{"compound": "bare TiN(100)", "system": "reaction Co(CO)3(NO) → O* + C3CoNO3*, 1.16 nm² cell", "method": "optB88-vdW//r²SCAN+rVV10", "remark": "not checked against measurements; other bonds change too", "reaction energy before product desorption, relative to the separated reactants, with the surface annealed [eV]": -3.04}
{"compound": "bare Ru(0001)", "system": "reaction [C4H9Si]H* + Hf(NMe2)4 → [C4H9Si]Hf(NMe2)3* + HNMe2 (Hf(NMe2)4 = tetrakis(dimethylamido)hafnium) at a full inhibitor layer of butylsilane (bound by SiH3(nBu) → SiC4H10* + H2; 6.3 per nm²), less one molecule per cell,, 1.57 nm² cell, gas at 10 Pa", "method": "transition-state theory on r²SCAN+rVV10", "remark": "not checked against measurements; from a constrained structure, not a true saddle; the final products' energy is unknown; the reference layer relaxed to a lower form; with estimated vibrations", "log₁₀ of the net reaction rate per surface site (s⁻¹) at 150 °C, side reactions ignored": -92.7, "log₁₀ of the net reaction rate per surface site (s⁻¹) at 250 °C, side reactions ignored": -76.3, "log₁₀ of the net reaction rate per surface site (s⁻¹) at 350 °C, side reactions ignored": -65.1}
{"compound": "amorphous Al2O3 surface bearing 7.2 OH groups per nm²", "system": "bis(acetylacetonato)dioxomolybdenum adsorbed on a full inhibitor layer of acetylacetone (enol) (bound by Hacac + OH* → C5H7O2* + H2O; 3.6 per nm²), less one molecule per cell,, 10 Pa gas pressure, 1.11 nm² cell", "method": "transition-state theory on ωB97M-V//r²SCAN+rVV10", "remark": "not checked against measurements; crowded by its periodic images; one patch of a glass that a learned potential made; the slab has a lower form; with estimated vibrations", "log10 θ_mol,eq (fractional, non-reactive) at 250 °C": -3.8}
{"compound": "amorphous MoO3 with 4.1 OH/nm² (model of the native oxide on Mo)", "system": "reaction O-H* + MoO2Cl2 → O-MoO2Cl* + HCl at a full inhibitor layer of acetic acid (bound by AcOH + OH* → C2H3O2* + H2O; 4.1 per nm²), less one molecule per cell,, 10 Pa gas pressure, 1.46 nm² cell", "method": "transition-state theory on ωB97M-V//r²SCAN+rVV10", "remark": "not checked against measurements; a structure isn't fully relaxed; from a constrained structure, not a true saddle; one patch of a glass that a learned potential made; the reference layer relaxed to a lower form; with estimated vibrations", "log₁₀ of the net reaction rate per surface site (s⁻¹) at 250 °C, side reactions ignored": 1.0, "log₁₀ of the net reaction rate per surface site (s⁻¹) at 400 °C, side reactions ignored": 0.5, "log₁₀ of the net reaction rate per surface site (s⁻¹) at 550 °C, side reactions ignored": 0.3}
{"compound": "amorphous HfO2 surface bearing 6.7 OH groups per nm²", "system": "reaction [C7H8N]* + HfCl4 → Cl* + [C7H8N]HfCl3 at a full inhibitor layer of p-toluidine (bound by toluidine + OH* → C7H8N* + H2O; 4.2 per nm²), simulation cell cross-section 1.19 nm²", "method": "r²SCAN+rVV10", "remark": "not checked against measurements; an unconfirmed saddle; one patch of a glass that a learned potential made", "transition-state energy relative to the separated reactants [eV]": 0.79, "activation barrier relative to the adsorbed state [eV]": 1.17}
{"compound": "OH-terminated wz-CoO(0001), 5.7 bridge-bonded OH per nm², a model for cobalt's native oxide", "system": "reaction O-[C6H11]* + HfCl4 → O-HfCl3* + [C6H11]Cl* at a full inhibitor layer of 3-hexyne (bound by hexyne + H* → C6H11*; 2.8 per nm²), less one molecule per cell,, 10 Pa gas pressure, 1.40 nm² cell", "method": "transition-state theory on optB88-vdW//r²SCAN+rVV10", "remark": "not checked against measurements; an unconfirmed saddle; other bonds change too; the product can fall back, so it assumes a further step that takes 1 s; this method nearly closes the oxide's gap; with estimated vibrations", "log₁₀ of the net reaction rate per surface site (s⁻¹) at 150 °C, side reactions ignored": -20.8, "log₁₀ of the net reaction rate per surface site (s⁻¹) at 250 °C, side reactions ignored": -14.4, "log₁₀ of the net reaction rate per surface site (s⁻¹) at 350 °C, side reactions ignored": -11.0}
{"compound": "methylated amorphous SiO2 with 2.8 Si-CH3/nm² and 1.4 OH/nm² (model of SiOCH)", "system": "reaction C3H9Si* + HNMe2 → C5H15NSi + H* (HNMe2 = dimethylamine) at a full inhibitor layer of (dimethylamino)trimethylsilane (bound by SiMe3(NMe2) + H* → SiC3H9* + C2H7N; 0.7 per nm²), simulation cell cross-section 1.45 nm²", "method": "HSE06-D3(BJ)//r²SCAN+rVV10", "remark": "r2SCAN+rVV10 missed its lab check on layers' densities and losses; a higher saddle may lie on the way; one patch of a glass that a learned potential made; the slab may have a lower form", "activation barrier relative to the adsorbed state [eV]": 1.18, "transition-state energy relative to the separated reactants [eV]": 0.80}
{"compound": "bare Cu(111) versus amorphous Si2N2O with 1.7 NH2, 3.4 OH and 3.4 NH per nm²", "system": "initial uptake of tetrakis(tert-butoxo)hafnium with no inhibitor, gas-phase precursor at a pressure of 10 Pa", "method": "transition-state theory on rev-vdW-DF2//r²SCAN+rVV10 (no better than guessing on published processes)", "remark": "this method missed its lab check on sticking probabilities; first steps on ideal surfaces, not a film's selectivity; one patch of a glass that a learned potential made; the limits are for a further step that takes 1 s or no time; the slab has a lower form; this approach missed its lab check on selectivity", "log10 uptake-rate ratio, Cu(111) over Si2N2O, at 250 °C (lower bound)": -4.6, "log10 uptake-rate ratio, Cu(111) over Si2N2O, at 350 °C (lower bound)": -5.4, "orders of magnitude by which uptake on Cu(111) is faster than on Si2N2O at 250 °C, upper limit": -1.7, "orders of magnitude by which uptake on Cu(111) is faster than on Si2N2O at 350 °C, upper limit": -1.1}
{"compound": "non-crystalline Si3N4 with 4.3 surface NH2 and 4.3 surface NH per square nanometer", "system": "bis(cyclopentadienyl)nickel adsorbed, simulation cell cross-section 1.16 nm²", "method": "r²SCAN+rVV10", "remark": "one patch of a glass that a learned potential made; the slab has a lower form", "change in the surface-normal dipole moment per cell on adsorption, positive if its positive end is on the vacuum side [e Å]": 0.06, "zero-point energy correction to the adsorption energy [eV]": 0.03, "harmonic ΔS of adsorption at 250 °C and 1 bar [J/(mol K)]": -160}
{"compound": "clean W(110) surface", "system": "reaction C6H5* + H2 → C6H6 + H* at a full inhibitor layer of C6H6 (bound by C6H6 → C6H5* + ½ H2; 2.7 per nm²), 10 Pa gas pressure, 1.48 nm² cell", "method": "transition-state theory on r²SCAN+rVV10", "remark": "this method missed its lab check on layers' densities and losses; a lower path may exist; the loss may only thin the layer; the saddle may be that of another motion", "log₁₀ of the net reaction rate per surface site (s⁻¹) at 150 °C, side reactions ignored": -14.2, "log₁₀ of the net reaction rate per surface site (s⁻¹) at 250 °C, side reactions ignored": -8.3, "log₁₀ of the net reaction rate per surface site (s⁻¹) at 350 °C, side reactions ignored": -5.3, "log₁₀ of the net reaction rate per surface site (s⁻¹) at 450 °C, side reactions ignored": -3.7}
{"compound": "Ge(100)-(2×1), with one H on each dimer atom", "system": "reaction Ge-H* + MoOCl4 → Ge-MoOCl3* + HCl, 1.28 nm² cell, gas at 10 Pa", "method": "transition-state theory on rev-vdW-DF2//r²SCAN+rVV10", "remark": "this method missed its lab check on sticking probabilities; an electron probably moves on adsorption; the path was followed in a higher electronic state; with estimated vibrations", "log₁₀ of the net reaction rate per surface site (s⁻¹) at 150 °C, side reactions ignored": -1.0, "log₁₀ of the net reaction rate per surface site (s⁻¹) at 250 °C, side reactions ignored": -0.8, "log₁₀ of the net reaction rate per surface site (s⁻¹) at 350 °C, side reactions ignored": -0.7, "log₁₀ of the net reaction rate per surface site (s⁻¹) at 450 °C, side reactions ignored": -0.5}
{"compound": "AlN(0001), with NH2 on three in four of the top Al atoms and NH3 on the rest, carrying the product of Mo(MeCp)(CO)2(NO) → Mo(MeCp)(CO)(NO)* + CO", "system": "reaction Mo(MeCp)(CO)(NO)* + H2 → MoH(CO)(NO)* + MeCpH, simulation cell cross-section 1.00 nm²", "method": "rev-vdW-DF2//r²SCAN+rVV10", "remark": "not checked against measurements; the polar slab has an unscreened field; the reference surface relaxed to a lower form", "transition-state energy relative to the separated reactants [eV]": 1.35, "ΔE, separated reactants → separated products [eV]": 1.73}
{"compound": "clean Pt(111) surface", "system": "H2O adsorbed on a full inhibitor layer of butanethiol (bound by BuSH → C4H9S* + ½ H2; 5.4 per nm²), simulation cell cross-section 1.67 nm²", "method": "r²SCAN+rVV10", "remark": "the reference surface relaxed to a lower form", "change in the surface-normal dipole moment per cell on adsorption, positive if its positive end is on the vacuum side [e Å]": -0.17, "Δφ on adsorption [eV]": 0.19, "zero-point energy correction to the adsorption energy [eV]": 0.07, "harmonic ΔS of adsorption at 250 °C and 1 bar [J/(mol K)]": -136}
{"compound": "bare Ir(111)", "system": "tricarbonyl(trimethylenemethane)ruthenium adsorbed on a full inhibitor layer of (dimethylamino)trimethylsilane (bound by SiMe3(NMe2) → SiC5H14N* + ½ H2; 1.9 per nm²), less one molecule per cell,, 1.59 nm² cell", "method": "optB88-vdW//r²SCAN+rVV10", "remark": "not checked against measurements", "adsorption energy of the intact molecule, negative when bound [eV]": -1.01}
{"compound": "Cu2O(100) with a bridging OH density of 5.6 nm⁻², as a model of the native oxide on Cu", "system": "reaction O-H* + hexyne → O-(hexyne·H)* (with one of the surface's O pulled off it and onto the C; hexyne = 3-hexyne), simulation cell cross-section 1.43 nm²", "method": "optB88-vdW//r²SCAN+rVV10", "remark": "not checked against measurements", "reaction energy from the separated reactants to the adsorbed products [eV]": -1.40}
{"compound": "bare RuO2(110)", "system": "reaction Hf(NMe2)4 → C8H23HfN4* + H* (by C-H scission; Hf(NMe2)4 = tetrakis(dimethylamido)hafnium), 1.18 nm² cell", "method": "RPBE//r²SCAN+rVV10", "remark": "not checked against measurements; its electronic state is in doubt; r2SCAN+rVV10's magnetism here may be an artefact", "reaction energy from the separated reactants to the adsorbed products [eV]": -0.30}
{"compound": "distorted cubic TaN(100), bare", "system": "reaction Hf(NMe2)4 → C8H23HfN4* + H* (by C-H scission, on the surface's metal atoms; Hf(NMe2)4 = tetrakis(dimethylamido)hafnium), simulation cell cross-section 1.54 nm²", "method": "rev-vdW-DF2//r²SCAN+rVV10", "remark": "r2SCAN+rVV10 missed its lab check on barriers; a structure isn't fully relaxed; its electronic state is in doubt; the ideal slab's distortion is peculiar to this cell", "transition-state energy relative to the separated reactants [eV]": -2.83}
{"compound": "bare Ru(0001) versus amorphous TiO2 with 4.1 OH per nm²", "system": "initial uptake of (2,4-dimethylpentadienyl)(ethylcyclopentadienyl)ruthenium with no inhibitor, precursor at 10 Pa", "method": "transition-state theory on r²SCAN+rVV10 (no better than guessing on published processes)", "remark": "this method missed its lab check on sticking probabilities; first steps on ideal surfaces, not a film's selectivity; one patch of a glass that a learned potential made; the limits are for a further step that takes 1 s or no time; this approach missed its lab check on selectivity; uptake on Ru(0001) may be too high; uptake on TiO2 is rough", "orders of magnitude by which uptake on Ru(0001) is faster than on TiO2 at 150 °C, upper limit": 1.8}
{"compound": "bare Co(0001)", "system": "reaction Ru(acac)3 → C15H20O6Ru* + H* (by C-H scission; Ru(acac)3 = tris(acetylacetonato)ruthenium), 1.47 nm² cell", "method": "r²SCAN+rVV10", "remark": "this method missed its lab check on barriers; a higher saddle may lie on the way", "transition-state energy relative to the separated reactants [eV]": -1.70}
{"compound": "Si0.5Ge0.5(100) terminated with OH on the Si atom and H on the Ge atom of every dimer, on alternate sides of the row", "system": "reaction Ge-H* + MoOCl4 → Ge-MoOCl3* + HCl, 10 Pa gas pressure, 1.22 nm² cell", "method": "transition-state theory on r²SCAN+rVV10", "remark": "this method missed its lab check on sticking probabilities; an electron probably moves on adsorption; one random arrangement of the alloy; with estimated vibrations", "log₁₀ of the net reaction rate per surface site (s⁻¹) at 150 °C, side reactions ignored": 1.1, "log₁₀ of the net reaction rate per surface site (s⁻¹) at 250 °C, side reactions ignored": 3.3, "log₁₀ of the net reaction rate per surface site (s⁻¹) at 350 °C, side reactions ignored": 4.0, "log₁₀ of the net reaction rate per surface site (s⁻¹) at 450 °C, side reactions ignored": 4.0}
{"compound": "clean Cu(111) surface", "system": "TiBr4 adsorbed on a full inhibitor layer of aniline (bound by aniline → C6H6N* + ½ H2; 5.4 per nm²), 10 Pa gas pressure, 1.48 nm² cell", "method": "transition-state theory on optB88-vdW//r²SCAN+rVV10", "remark": "not checked against measurements; with estimated vibrations", "log10 θ_mol,eq (fractional, non-reactive) at 400 °C": -9.7}
{"compound": "amorphous TiO2 with 4.1 OH per nm², carrying the product of O-H* + Mo(cht)(CO)3 → O-Mo(CO)3(cht·H)*", "system": "H2 adsorbed, 1.46 nm² cell", "method": "rev-vdW-DF2//r²SCAN+rVV10", "remark": "not checked against measurements; one patch of a glass that a learned potential made", "adsorption energy of the intact molecule, negative when bound [eV]": -0.09}
{"compound": "hydroxylated rutile SnO2(110), with 4.7 terminal OH and 4.7 bridging OH per nm²", "system": "tricarbonyl(trimethylenemethane)ruthenium adsorbed, 1.29 nm² cell, gas at 10 Pa", "method": "transition-state theory on rev-vdW-DF2//r²SCAN+rVV10", "remark": "not checked against measurements; sensitive to the slab's thickness", "log10 θ_mol,eq (fractional, non-reactive) at 250 °C": -9.6}
{"compound": "OH-terminated a-WO3 (4.1 OH/nm²) as a model for tungsten native oxide", "system": "reaction Mo(cht)(CO)3 → C10H7MoO3* + H* (by C-H scission; Mo(cht)(CO)3 = tricarbonyl(cycloheptatriene)molybdenum), simulation cell cross-section 1.46 nm²", "method": "optB88-vdW//r²SCAN+rVV10", "remark": "not checked against measurements; one patch of a glass that a learned potential made", "reaction energy from the separated reactants to the adsorbed products [eV]": 0.18}